crystal  case  theory  remark  charge state of lowest formation energy over the whole Si band gap [e]
missing N atom near the interface of a Si₂N₂O film on Si(001)  site in the amorphous Si₂N₂O film, 0.4 Å off interface 1, CN = 3 (Si)  r²SCAN  one site in one model; shallow levels aren't counted  1